Calculated properties

compound; space group; system; method; remark; result
zinc-blende indium phosphide; F-43m; B_In–Hᵢ, charge 0, spin 1/2, about C3v symmetry, nucleus: B with 1 H at 1.27 Å and 3 P at 2.04 Å, part of the defect, 3.21 Å from the atom with the most spin; HSE; this charge is never the stable one; "¹¹B quadrupolar coupling constant CQ -0.91 MHz; EFG asymmetry parameter η 0.00; local spin population from Voronoi analysis 0.133 electrons; spin-up minus spin-down s occupation in the atom's PAW sphere 0.024 electrons; PAW-sphere p spin population of the atom 0.106 electrons"
decomposition of adsorbed SiH₃N(C(CH₃)(NCH(CH₃)₂))(CH(CH₃)₂) to adsorbed SiH₂N(C(CH₃)(NCH(CH₃)₂))(CH(CH₃)₂) and adsorbed H on Cu(111); -; -; RPBE//rev-vdW-DF2; -; Ea,app (from the gas-phase reactant) 1.37 eV
P vacancy near the pseudomorphic In₀.₅Ga₀.₅As/InP(001) interface; -; 8.2 Å into the InP from interface 1, at a site bonded to 4 In, Fermi level at the VBM of In0.5Ga0.5As, against black P; HISS; "one site in one model; not checked against measurements"; "formation energy for a defect charge of +1 2.64 eV; formation energy for a defect charge of 0 3.54 eV; formation energy for a defect charge of -1 4.27 eV"
TiAl3; I4/mmm; D022 structure, in shear on (001) along [110], other stresses relaxed; r²SCAN; past the first instability in r2SCAN; "strain normal to the shear plane at 21% shear strain 3.4 %; strain normal to the shear plane at 22.8% shear strain 3.9 %; strain normal to the shear plane at 24.5% shear strain 4.5 %; strain normal to the shear plane at 28% shear strain 5.7 %"
clean (0001)-oriented α-Al₂O₃ surface; -; intact adsorbed CH2F2, adsorbed at a surface density of 0.73 × 10¹⁴ per cm²; r²SCAN on r²SCAN+rVV10 geometries; -; adsorbate-induced VL shift vs. the surface before adsorption -0.09 eV
PH₃ adsorbed on bare tetragonal SrTiO₃(001) with TiO₂ termination; -; adsorbed without dissociation, 0.83/nm²; r²SCAN+rVV10; the real surface's reconstruction is left out; "net Bader charge of the adsorbate 0.08 e; vacuum level shift ΔE_vac due to adsorption -0.48 eV"
amorphous oxide with a metal composition of In:Ga:Zn = 2:1:3; -; "Zn atom (neighbours O at 1.92, 1.98 and 2.01 Å; H at 1.75 Å; nearest metal Zn at 2.68 Å; 1.75 Å from the defect) at an O vacancy holding one H (charge -1; as H on metal; the missing O was bonded to 1 In and 3 Zn; nearest metals Zn at 2.0 Å, Zn at 2.2 Å, In at 2.2 Å, Zn at 2.4 Å and Zn at 3.2 Å)"; LAK on r²SCAN geometries; "such values missed their lab check; a learned potential made the glass; it may ionize in a larger cell; metals trap two of the electrons, and in HSE06 such forms are almost never as stable as charge +1"; "⁶⁷Zn quadrupole coupling constant (C_Q) -9.9 MHz; EFG asymmetry parameter η 0.76"
zinc in place of an niobium atom in amorphous Ni₆₀Nb₄₀; -; averaged over sites; r²SCAN; "not checked against measurements; a learned potential made the glass; only 2 sites gave a value; sites were chosen for an easy hop of the host's atom"; "E_bind to an adjacent Nb vacancy (> 0 for attraction) -0.13 eV; ΔE‡ for the hop into a neighboring Nb vacancy 0.40 eV"
HZO (HfZrO₄); P2₁; Li_Hf center, atomically ordered alloy; HSE; "a charge may not be stable; the host's gap may be too narrow"; "ε(+1/0) − Ev 1.04 eV; Ec − ε(+1/0) 4.70 eV; ε(0/−1) − Ev 1.19 eV; Ec − ε(0/−1) 4.55 eV"
Re_4/GaN(10-10) (clean surface); -; without surface reaction; GGA-PBEsol; the same calculation in r2SCAN+rVV10 missed its lab check; energy of the heaped or upright form relative to the flat-lying form 0.44 eV
aqueous conversion of [Mg(C2O4)(OH)(H2O)3]⁻ (octahedral, singlet, ligand bound by 2 carboxyl O) to [Mg(C2O4)(OH)(H2O)]⁻ (tetrahedral, singlet, ligand bound by 2 carboxyl O); -; "balanced by liquid water; ligand, in any protonation state: oxalate"; r²SCAN-D4/SMD//B3LYP-D4 with no outer waters; not checked against measurements; standard-state Gibbs free energy change (25 °C) 18.0 kJ/mol
product complex for the gas-phase protonolysis reaction AlH(CH₃)₂ + H₂O₂ → AlH(CH₃)(OOH) + CH₄; -; S = 0; ωB97X-D3(BJ); -; "H-C bond distance (bond that forms during the reaction) 1.10 Å; Mayer bond order of the new H–C bond made by the reaction 0.97"
interstitial F at the coincidence interface of C54 TiSi2(001) with N-terminated TiN(111); -; one solute atom per 1.38 nm², matched at 7:19 surface cells, rotated by 4.2°, TiN strained by -3.1% and -3.6%, with a the shortest axis and c the longest; r²SCAN; "not checked against measurements; an idealized interface, with no sites tried inside the TiN; on the faces it's nearly two separate defects; the fracture surfaces are metastable; may depend strongly on the coverage; the host has moments that may be an artifact; the conductor would break within itself first"; free-surface segregation energy from an interstitial site in bulk TiSi₂ (negative if bound), solute on the TiSi₂ fracture surface -5.58 eV
neodymium-doped ZrO₂, antipolar orthorhombic phase (Pbca), 6.25% of cation sites doped, 1.56% of oxygen sites vacant as compensation; -; coherent with the (111) plane of the polar phase at -2% biaxial strain, in its own most stable orientation, one SQS supercell (Zr₃₀Nd₂O₆₃); LDA; not checked against measurements; "shortest lattice parameter of the pseudocubic cell 4.977 Å; intermediate axis length of the pseudocubic unit cell 5.028 Å; longest pseudocubic lattice constant 5.193 Å"
indium zinc oxide (amorphous, 5 In per 1 Zn); -; "O atom (bonded to 3 In; 3.88 Å from the defect) at an O vacancy holding one H (charge -1; as H on metal; the missing O was bonded to 4 In; nearest metals In at 2.0 Å, In at 2.2 Å, In at 2.3 Å, In at 2.4 Å and Zn at 3.3 Å)"; LAK on r²SCAN geometries; "such values missed their lab check; a learned potential made the glass; it may ionize in a larger cell; metals trap two of the electrons, and in HSE06 such forms are almost never as stable as charge +1"; ¹⁷O quadrupole coupling constant (C_Q) 4.76 MHz
rhodium aluminide (RhAl); Pm-3m; Pᵢ center, p(PH₃) = p(H₂) = 1 bar, assuming no compound formation; PBEsol on rescaled r²SCAN geometries; "not checked against measurements; the small cell strains the interstitial, raising its energy"; "common logarithm of the equilibrium P-to-host atom ratio in solid solution at 100 °C -70.8; common logarithm of the equilibrium P-to-host atom ratio in solid solution at 400 °C -38.7; common logarithm of the equilibrium P-to-host atom ratio in solid solution at 800 °C -23.7"
amorphous In-Ga-Zn oxide (In:Ga:Zn = 3:1:1); -; "In atom (neighbours O at 2.12, 2.17, 2.17, 2.21 and 2.36 Å; H at 1.92 Å; nearest metal In at 3.14 Å; 1.92 Å from the defect) at an O vacancy holding one H (charge +1; as H on metal; the missing O was bonded to 3 In and 1 Zn; nearest metals In at 2.1 Å, In at 2.2 Å, Zn at 2.6 Å, In at 2.7 Å and Zn at 2.9 Å)"; r²SCAN; "such values missed their lab check, which had only other elements; a learned potential made the glass"; "quadrupole coupling constant C_Q of ¹¹⁵In -75 MHz; EFG asymmetry parameter η 0.54"
protonolysis reaction MoO₂Cl₂(g) + PH₃(g) → MoO₂(PH₂)Cl(g) + HCl(g); -; -; CCSD(T)//ωB97X-D3(BJ); "the same calculation in ωB97M-V missed its lab check on activation energies; its basis overbinds saddles with such heavy atoms, so the barrier is probably too low"; enthalpy of activation at 298 K (singlet pathway, from separated reactants) 118.1 kJ/mol
adsorbate-free Pt(111) surface; -; ordered monolayer of the amine C6H7N (R-NH2 → RNH2*, R = phenyl); rev-vdW-DF2; "not checked against measurements; a small difference, which magnifies errors; at one density or more, not every molecule is bonded to the surface"; "ΔE_rxn per additional molecule for a coverage change from 3.75 to 4.28 nm⁻² (exothermic if negative) -1.1 eV; ΔE_rxn per additional molecule for a coverage change from 4.28 to 5.00 nm⁻² (exothermic if negative) -0.2 eV"
monoclinic hafnium oxide; P2₁/c; In_Hf–Hᵢ, charge -1, spin 1/2, about C1 symmetry, nucleus: Hf with 7 O at 2.10 to 2.24 Å and 1 H at 2.38 Å, with the most spin; DD-PBE0 on HSE06 geometries; "hardly checked against measurements for such a metal; this charge is never the stable one; the orbital term is left out, and may be large; the isotropic part lacks core polarization"; "Hf-177 isotropic HFCC -12.5 MHz; ¹⁷⁷Hf dipolar HFC A_dip (A∥ = A_iso + 2A_dip) 7.48 MHz"
rutile GeO2; P42/mnm; Rh on Ge's site, charge +1, spin 1, about D2h symmetry; r²SCAN on HSE06 geometries; -; "spin population summed over all Ge atoms -0.01 electrons; spin population summed over all O atoms 1.02 electrons; spin population summed over all Rh atoms 1.00 electrons"
4H-silicon carbide; -; V_Si–Fᵢ, 4H structure, charge state -3, at the silicon site coordinated by 4 carbon atoms at 1.88 to 1.89 Å; r²SCAN; such values missed their lab check; "mean initial-state Si 2p binding energy shift of 2 atoms at 3.6 Å from the defect centre, relative to the pristine crystal -1.54 eV; initial-state Si 2p core-level binding energy shift relative to the pristine crystal for an atom 3.7 Å from the defect center -1.56 eV"
the reaction Ni(CH2CHCH2)2* → Ni(CH2CHCH2)(CH2CHCH)* + H* on Al/Ni-terminated NiAl(110) precovered with 12.8 Al per nm²; -; 0.94 nm² cell; rev-vdW-DF2; "this method missed its lab check on clean surfaces' barriers; the surface itself rearranges"; "activation energy (Ea) relative to the adsorbed reactant state 0.97 eV; Ea,app (from the gas-phase reactant) -1.02 eV"
bixbyite indium oxide; -; N_O center, total magnetization (μB): 1 for q = +2, 0 for q = +1; r²SCAN + one-dimensional multiphonon theory with HSE06 coupling; "one charge is never the lowest (negative U); the host also self-traps holes; the repulsion is overstated; depends on where the coupling is taken; such values missed their lab check badly, and real capture can be far faster"; direct nonradiative multiphonon hole capture cross section at T = 300 K, initial charge state +1 4e-21 cm²
polar orthorhombic zirconia; -; Li_Zr center; r²SCAN with HSE06 band edges; -; q_max (stable charge states) 2 e
gallium zinc oxide (amorphous, 1 Ga per 2 Zn); -; "O atom (bonded to 2 Ga and 1 Zn; 3.63 Å from the defect) at an O vacancy with one H 2.4 Å away (charge -1; as H on metal; the missing O was bonded to 1 Ga and 3 Zn; the metals nearest to the vacant site are Zn at 1.6 Å, Ga at 1.8 Å, Zn at 2.0 Å, Zn at 2.5 Å and Zn at 3.5 Å)"; r²SCAN; "not checked against measurements; a learned potential made the glass; metals trap two of the electrons, and in HSE06 such forms are almost never as stable as charge +1; without the cell's charged background, about 0.2 eV higher per unit of positive charge; with the core hole its sign may differ"; "initial-state O 1s core-level binding energy shift relative to the O average in the defect-free film 0.69 eV; initial-state chemical shift of the O 1s XPS binding energy from the same atom's defect-free value -0.03 eV"
Mg at the coincidence heterointerface of Ir(111) on Si-terminated 3C-SiC(111); -; one solute per 0.77 nm² of interface, lattice-matched at 4:3 surface cells with a 30° twist, mismatch strain of 1.9% and 1.9% taken up by SiC; r²SCAN; "not checked against measurements; an idealized interface, with no sites tried inside the SiC"; lowest segregation energy, referenced to a substitutional site in bulk Ir (negative values favour segregation) -0.62 eV
the gas-phase protolysis Zr(OH)3Cl + H2O → Zr(OH)4 + HCl; -; -; ωB97X-D3(BJ); -; "first reactant's reacting Zr–Cl bond length 2.38 Å; Mayer bond order (MBO) of the reactive Zr–Cl bond in the first reactant 0.94; Hirshfeld charge of Zr in the first reactant 0.83 e; second reactant's reacting H–O bond length 0.96 Å; Mayer bond order of the reacting H-O bond in the second reactant 1.00"
the reaction Mo(CH2CHCH2)Cp(CO)2* → Mo(CH2CCH2)Cp(CO)2* + H* on Mo(321) precovered with 1.8 (Cp) per nm²; -; 1.67 nm² cell; RPBE//rev-vdW-DF2; "an adsorbate's ring lies on the surface, and has nearly left its metal; it may split as it lands"; activation energy (Ea) relative to the adsorbed reactant state 1.03 eV
TaN; P-6m2; Mn on N's site, rich limits set by the pure elements or spontaneous vacancies, ignoring other compounds; optB86b-vdW on r²SCAN geometries; not checked against measurements; "heat of solution of bulk manganese at the Ta-rich limit 5.19 eV; heat of solution of bulk manganese at the N-rich limit 7.86 eV"
niobium (110) surface, bare before adsorption, with 6.5 × 10¹⁴ S atoms/cm² adsorbed; -; removal of one surface atom as Nb(g), 0.92 nm^2 surface supercell; rev-vdW-DF2//r²SCAN+rVV10; "not checked against measurements; an upper bound"; lowest-energy removal cost among the sites examined, any ligands taken off the surface 7.96 eV
Hf; P63/mmc; Co on Hf's site at the I2 stacking fault on (0001); PBEsol on r²SCAN geometries; "not checked against measurements; a lower structure may be missing; this method finds another magnetic state"; "segregation energy at the site closest to the fault plane (negative = bound) 0.108 eV; E_seg at the most stable site near the fault, negative for binding -0.156 eV"